SevenNet-0 (machine-learned potential) run on HfZr2TiO8 (Cmm2), neutral H interstitial, 24-atom cell, from the pure elements finished: formation energy = 0.31 eV
PET-OMAD-S+D3(BJ) (machine-learned potential) run on Al₄As₃P (#215) finished: shear modulus (Hill average) = 37.05 GPa, Young's modulus (Hill average) = 95.81 GPa, highest zone-centre vibration of the computed cell = 406.6 cm⁻¹, energy of mixing from AlAs and AlP in the F-43m structure = 3.192 meV/atom, Poisson's ratio (Hill average) = 0.293, Vickers hardness (empirical estimate) = 5.595 GPa
DFT-r2SCAN run on In₄As₃P (#215) finished: volume = 27.8 Å³ per atom
PET-OMat-S (machine-learned potential) run on ScGaAlN3 (P3m1), (11-20) surface, 7.6 Å film finished: surface energy = 2.23 J/m²
DFT-PBE run on PbSc₃C (#123), N at the C position, doped with 12.5% nitrogen, biaxially strained by -1.5% in the ordered crystal's own (001) plane finished: density of states within about 0.4 eV of the Fermi level = 0.497 states/eV per atom
PW91 run on Al₂PSb(11-20) surface (#160), slab thickness = 8.2 Å finished: electron affinity = 4.10 eV
DFT-PBEsol run on TiMnP₂ (#164) finished: density of states within about 0.4 eV of the Fermi level = 0.718 states/eV per atom, spin polarisation near the Fermi level = -13.08 %, largest spin moment on one atom = 2.259 μB
SevenNet-l3i5 (machine-learned potential) run on Ge₄S₂SeTe (#6), Bi at the Te position, sublattice concentration 1/4 (remark: doubtful: it includes the strain energy of another functional's geometry) finished: substitution energy = 1.02 eV
HSEsol run on Ga₇InAs₈ (#1), neutral Ga vacancy (site 3 of 7), 32-atom host supercell (remark: doubtful: the moment doesn't fit the electron count, so bands are partly filled on this k-mesh) finished: calculated widest gap near the Fermi level = 0.653 eV, calculated gap between filled and empty levels = 0.000 eV, net spin moment of the cell = 0.500 μB, largest spin moment on one atom = 0.080 μB
rVV10 run on GeSb₂SeTe₃ (#160), neutral Sb vacancy (next to 6 Te), -1.5% biaxial epitaxial strain on (0001) (ordered-phase indexing), 28-atom simulation cell finished: mean outward shift of the defect site's first shell of neighbours = -0.085 Å, largest shift of a host atom = 0.463 Å
DFT-PBEsol run on In₂Sc₃N₅ (#12), Zn at the In position, sublattice concentration 1/6 finished: lattice constant a = 10.60 Å, lattice constant b = 3.193 Å, lattice constant c = 7.788 Å, mean distance from the doped site to its 6 nearest neighbours = 2.291 Å, change in volume per atom = -1.229 %
LDA (VWN) run on WS₂ (#194), isolated sheet, 3 monolayers (remark: doubtful: it includes the strain energy of another functional's geometry) finished: cleavage energy = 0.21 J/m²
DFT-PBEsol run on white tin (Sn), (110) face, slab thickness = 10.5 Å (remark: doubtful: it includes the strain energy of another functional's geometry) finished: surface energy = 0.59 J/m² [experimental value: Sn (I41/amd): mean surface energy = 0.685 J/m² (in Sn vapour, wire stretching)]
DFT-PBE run on Pb₂Pd (#140) (remark: doubtful: it includes the strain energy of another functional's geometry) finished: formation energy = -0.18 eV per atom
DFT (LDA) run on MgCd2Zn3O6 (P3m1), neutral Cd vacancy (site 2 of 2), 36-atom cell (remark: doubtful: the moment doesn't fit the electron count, so bands are partly filled on this k-mesh) finished: net spin moment of the cell = 0.814 μB, largest spin moment on one atom = 0.112 μB
DFT-PBEsol run on Al₃Cu(010) surface (#12), slab thickness = 8.4 Å finished: work function = 4.12 eV
DFT-HSE06 run on ZrHf₃S₈ (#12) finished: calculated widest gap near the Fermi level = 1.533 eV, calculated gap between filled and empty levels = 1.533 eV
DFT-PBE run on Ta₂O₅(010) surface (#59), slab thickness = 19.5 Å (remark: doubtful: it includes the strain energy of another functional's geometry) finished: surface energy = 0.53 J/m²
MS2 run on SnTiPb₂O₆ (#225) finished: formation energy = -2.03 eV per atom
DFT-PBE run on NiRuGe₂(001) surface (#4), slab thickness = 9.5 Å finished: density of states within about 0.2 eV of the Fermi level = 0.597 states/eV per atom
DFT-PBEsol run on VHfN₂(11-20) surface (#187), slab thickness = 4.5 Å (remark: doubtful: it includes the strain energy of another functional's geometry) finished: surface energy = 2.42 J/m²
DFT-PBEsol run on CuBa₂HgO₄ (#123), Ag at the Cu position, sublattice concentration 1/4 finished: density of states within about 0.4 eV of the Fermi level = 0.097 states/eV per atom
DFT-PBE run on Cd3SeTe2 (P3m1), (11-20) surface, 9.2 Å film finished: mean distance to the nearest neighbour = 2.730 Å, distance between the film's outermost nuclei = 7.588 Å, shortest distance between two atoms = 2.624 Å
DFT-PBE run on Al₂Li₂SiGe₃O₁₂ (#1) finished: calculated band gap = 3.61 eV